DFT results

compound & case & theory & remark & log10 of the equilibrium fractional coverage by the intact molecule, ignoring reactions (400 °C) \\
\hline
amorphous SiO2 surface with an OH density of 4.1 nm⁻² & MoCl5 adsorbed on a full inhibitor layer of trimethoxy(phenyl)silane (bound by SiPh(OMe)3 + H* → SiC8H11O2* + CH4O; 2.1 per nm²), 1.45 nm² cell, gas at 10 Pa & transition-state theory on rev-vdW-DF2//r2SCAN+rVV10 & not checked against measurements; one patch of a glass that a learned potential made; the slab has a lower form; with estimated vibrations & -9.2 \\